Calculated properties

- ordered In0.25Ga0.75P in Amm2: hybrid DFT (HSE06) computed band gap Eg 1.71 eV
- Ba4Se3Te in I4/mmm: hybrid DFT (HSE06) computed band gap Eg 2.67 eV
- CoAgTe4 in P2/m, under 0.5 GPa pressure: hybrid DFT (HSE06) computed band gap Eg 0.00 eV
- AuIn in P4/nmm: hybrid DFT (HSE06) computed band gap Eg 0.00 eV; vs measured: AuIn (phase not stated): band gap 0 eV (a metal, no gap)
- TiMo2TaSi4 in Pmm2, uniaxial strain ε = -1.5% along [010]: hybrid DFT (HSE06) computed band gap Eg 0.00 eV
- ordered AlP0.6Sb0.4 in R3m, -4.5% biaxial (10-10) strain at constant perpendicular cell length: hybrid DFT (HSE06) (remark: doubtful: the gap is so narrow that the bands may be crossed or inverted) computed band gap Eg 0.12 eV
- Ba6ZrSe6S2 in I4/mmm: DFT-PBEsol computed band gap Eg 1.84 eV
- InAl2PAs2 in Immm, keeping the GaAl2PAs2 lattice: vdW-DF3-opt2 computed band gap Eg 0.00 eV